## Ba₂CePtO₆ (Fm-3m, #225)
r²SCAN results
formation energy: -2.64 eV per atom

## Nb2CH (P3m1)
r²SCAN results
formation energy: -0.56 eV per atom